DFT results

GGA-PBEsol gives Hf4Fe (I4/m) (at 6 GPa) a net magnetic moment μ of 0.0 μB/atom. HSE12s predicts that Fe6Ga2C (P4/mmm) has a net magnetic moment μ of 2.0 μB/atom.